Simulation summary

Pb$_3$Sn$_2$S$_3$Se$_2$(110) slab (I4mm, no. 107), slab thickness = 11.8 Å by r2SCAN -> ionization potential 4.55 eV
Ni$_2$AuInSb(11$\bar{2}$0) slab (P3m1, no. 156), slab thickness = 8.5 Å by LDA (remark: doubtful: it includes the strain energy of another functional's geometry) -> surface energy per unit area 1.37 J/m^2
Hf$_4$AlP (P4/mcc, no. 124), Ti-for-Hf substitution (Ti$_{Hf}$), 1 out of 16 by PBEsol -> ΔE$_{sub}$ 0.21 eV
ordered Ta$_{0.5}$Nb$_{0.5}$As$_{0.25}$P$_{1.75}$ (P1, no. 1) by PBEsol -> modulus of rigidity (Hill average) 112.7 GPa, Hill Young's modulus E$_H$ 276.0 GPa, ω$_{max}$(Γ) of the simulation cell 427.6 cm^-1, mixing enthalpy with respect to Cm TaNbAs$_4$ and Cm TaNbP$_4$ 8.022 meV atom⁻¹, Voigt-Reuss-Hill Poisson ratio ν$_{VRH}$ 0.225, longitudinal wave velocity of the polycrystalline aggregate 6.582 km/s
disodium peroxide (NaO) (Cmce, no. 64), (110) facet, slab thickness = 10.7 Å by HSE06 -> E$_{vac}$ − E$_{CBM}$ 0.98 eV
Sc$_2$CrH$_6$(111) slab (Fm$\bar{3}$m, no. 225), slab thickness = 3.7 Å by HSE06 -> separation of the film's two opposite outermost atomic planes 1.994 Å, minimum nearest-neighbour distance 1.709 Å
ordered Mg$_{0.25}$Hg$_{0.75}$Te (P$\bar{4}$3m, no. 215), Ga-for-Hg substitution (Ga$_{Hg}$), 1 out of 12 by HSE06 (remark: doubtful) -> ΔE$_{sub}$ 0.16 eV
Sc$_2$InN(10$\bar{1}$0) slab (P6$_3$/mmc, no. 194), slab thickness = 8.4 Å by PBEsol -> density of states within about 0.2 eV of the Fermi energy 0.850 states/eV per atom
Cd$_3$Zn$_3$SSe$_5$ (P1, no. 1), neutral S self-interstitial (S$_{i}$), 24-atom cell, chemical potentials of the pure elements by MS2 (remark: doubtful: it includes the strain energy of another functional's geometry) -> defect formation enthalpy ΔH$_f$ 1.31 eV
In2Ga3P4As (Cm), neutral In-on-Ga antisite (site 1 of 3), 30-atom cell, from the pure elements by HSE06 (remark: doubtful: it includes the strain energy of another functional's geometry) -> defect formation enthalpy ΔH$_f$ 0.28 eV
MoCr$_4$(100) slab (I4/m, no. 87), slab thickness = 16.1 Å by r2SCAN -> work function 4.37 eV
Nb$_2$Sn$_4$S$_6$Se$_5$Cl (Cm, no. 8), near pair by r2SCAN+D3(BJ) (remark: doubtful: the average over energy may be far from the value at the Fermi level itself, and can even change the other way) -> density of states within about 0.4 eV of the Fermi energy 0.161 states/eV per atom